Sr3La3AlGa2Si3 in #5 | rVV10 | average DOS within approximately ±0.4 eV of the Fermi level: 0.675 states/eV per atom
In6AsP2Sb3 in #12 | BEEF-vdW | average DOS within approximately ±0.4 eV of the Fermi level: 0.502 states/eV per atom
V2TaWGe8 in #2 | N12 | average DOS within approximately ±0.4 eV of the Fermi level: 0.370 states/eV per atom | formation energy referenced to the C2/m phases of VTaGe4 and VWGe4: -1.745 meV atom⁻¹
HfAlB4 in P6/mmm, 1 + 1 superlattice | HSE06 | average DOS within approximately ±0.4 eV of the Fermi level: 0.164 states/eV per atom
Ti8Mo2NiPt in #139, biaxial ε∥ = -0.75%, (100) plane | HSE06 | average DOS within approximately ±0.4 eV of the Fermi level: 0.977 states/eV per atom | strain energy Es: 1.365 meV atom⁻¹ | direction-averaged in-plane stress σip (positive for tension): -1.575 GPa
Pt3Se4Te2 in C2/m | rMGGAC | average DOS within approximately ±0.4 eV of the Fermi level: 0.257 states/eV per atom
L10 VPt | HISS | average DOS within approximately ±0.4 eV of the Fermi level: 0.445 states/eV per atom
IrPt3Si8 in Pm-3m | r2SCAN | average DOS within approximately ±0.4 eV of the Fermi level: 0.134 states/eV per atom